DFT results

HSE06 predicts that near-interface C_Si in SiO₂/4H-SiC (polar faces) (4H-SiC(0001̄)/a-SiO₂, C face, interface 2, 5.2 Å into a-SiO₂, site coordinated by 4 O) (remark: one site in one model; one charge is only metastable; not converged with the cell's size; this method missed its lab check) has a 0/-2 CTL referenced to the 4H-SiC VBM of 3.97 eV, an energy of the 4H-SiC CBM above the 0/-2 transition level of -0.83 eV, a (0/-2) charge transition level above the a-SiO₂ VBM of 6.12 eV and a (0/-2) charge transition level below the CBM of amorphous SiO₂ of 1.35 eV.